Computed values

Q: What does r2SCAN on HSE06 geometries give for a Si-for-Hf substitution in m-HfO₂ (+1 charge state, S = 1/2, symmetry close to C1)?
A: The total spin-up minus spin-down population of the Hf atoms is -0.02 electrons, the total spin-up minus spin-down population of the O atoms is 1.03 electrons and the total spin-up minus spin-down population of the Si atoms is -0.01 electrons.

Task: estimate the PBEsol on HSE06 geometries result for a vacancy on the Si sublattice in zircon-type HfSiO₄ (net charge 0, spin quantum number 1, approx. C1 local symmetry) (remark: a lower, rearranged state exists; the state is in doubt).
Answer: total spin-up minus spin-down population of the Hf atoms 0.03 electrons, total spin-up minus spin-down population of the O atoms 1.97 electrons and total spin-up minus spin-down population of the Si atoms 0.00 electrons

Q: What does PBEsol on HSE06 geometries give for a N interstitial defect in HfZrO₄ (hafnium zirconium oxide) in Pc (spin-1/2 center of approximate C1 symmetry in the +2 charge state, polar o-phase, Hf and Zr ordered on alternate (001) planes)?
A: The total spin-up minus spin-down population of the Hf atoms is 0.04 electrons, the total spin-up minus spin-down population of the N atoms is 0.51 electrons, the total spin-up minus spin-down population of the O atoms is 0.45 electrons and the total spin-up minus spin-down population of the Zr atoms is 0.01 electrons.